DFT results

β-N4Si3 (P6_3/m, no. 176), V_{Si}, charge -2, on the N site with 3 Si at 1.73 Å, atom: Si with 4 N at 1.62 to 1.77 Å, 2.9 Å from the defect | r2SCAN meta-GGA | Si Bader charge q (ground state): 3.07 e | change in Si Bader charge relative to the perfect crystal: -0.01 e
non-crystalline SiO2 carrying 4.1 OH per nm² of surface, Si atom (in C2H6NSi; bonded to H, N and C, and to O of the surface) of the adsorbed product of the step O-SiH(NMe2)2* → O-SiH(NMeCH2)* + HNMe2 (earlier: SiH(NMe2)3 binds at O-H and loses NMe2 as HNMe2), coverage 0.69 per nm² | r2SCAN on r2SCAN+rVV10 geometries (remark: one small patch, and a learned potential made the glass; the surface is metastable, as it has a lower form; the product may have lower forms) | ground-state QTAIM charge of Si: 2.84 e | q_Bader(Si) with the core hole (hole charge included): 2.45 e | ΔN_Bader of the adsorbate (core-hole state minus ground state, overestimates charge transfer): 0.25
uncovered (111) face of CoSi2 with a terminal silicon–cobalt–silicon trilayer, surface Si atom (bonded to 3 Co and 2 Si, and to C of the adsorbate; level with the adsorbate-free surface's top heavy atom) beside intact adsorbed hexafluoroacetylacetone (enol), coverage 0.91 per nm² | r2SCAN on r2SCAN+rVV10 geometries | ground-state QTAIM charge of Si: 1.00 e | q_Bader(Si) with the core hole (hole charge included): -0.03 e
clean Si(100)-p(2×2) with buckled dimers, surface Si atom (bonded to 3 Si, and to Ru of the adsorbate; 0.2 Å below the adsorbate-free surface's top heavy atom) beside intact adsorbed RuCp2, coverage 0.85 per nm² | r2SCAN on r2SCAN+rVV10 geometries (remark: partly dissociated, with a bond stretched by over 18%) | ground-state QTAIM charge of Si: 0.44 e | q_Bader(Si) with the core hole (hole charge included): -1.02 e
bare Pnma-NiSi(010) (shortest cell edge along b), surface Si atom (bonded to 4 Ni and Si, and to As of the adsorbate; 0.1 Å above the adsorbate-free surface's top heavy atom) beside reacted AsH3 (split into AsH (on Ni and Si) and 2 × H (on Si)), coverage 0.89 per nm² | r2SCAN on r2SCAN+rVV10 geometries (remark: the thin slab distorts; the surface is metastable, as it has a lower form; other products may be lower) | ground-state QTAIM charge of Si: 0.51 e | q_Bader(Si) with the core hole (hole charge included): -0.38 e
4H-SiC (P63mc), As on Si's site next to O on C's site, 4H polytype, charge +1, on the C site with 4 Si at 1.88 to 1.90 Å and the Si site with 4 C at 1.88 to 1.89 Å | r2SCAN meta-GGA | Si Bader charge (one atom, 2.2 Å from the defect center): 2.79 e | mean Bader charge on 2 Si atoms at 2.3 Å from the defect centre: 2.79 e | mean Bader charge on 3 C atoms at 2.7 Å from the defect centre: -2.31 e | C Bader charge (one atom, 2.9 Å from the defect center): -2.69 e | mean Bader charge on 2 C atoms at 3.1 Å from the defect centre: -2.71 e | mean Bader charge on 2 Si atoms at 3.3 Å from the defect centre: 2.73 e